* BaCu2Te2 (I4/mmm): HSE06 calculated energy band gap 0.77 eV
* CsLi<sub>2</sub>H<sub>3</sub> (Cmcm): HSE06 calculated energy band gap 4.50 eV
* BaSbO2Cl (Cmcm): DD-r2SCANH with spin-orbit coupling calculated energy band gap 5.03 eV
* CsBeBN<sub>2</sub> (P1): HSE06 calculated energy band gap 2.69 eV
* CaCeBi2O6 (P-1): r2SCAN calculated energy band gap 2.05 eV
* titanium(II) chloride (R-3m): HSE06+D3 calculated energy band gap 1.44 eV
* LiInGeO<sub>4</sub> (P4<sub>1</sub>22): evGW0 calculated energy band gap 5.09 eV
* Ti<sub>2</sub>CoGa<sub>8</sub> (P4/mmm): r2SCAN calculated energy band gap 0.00 eV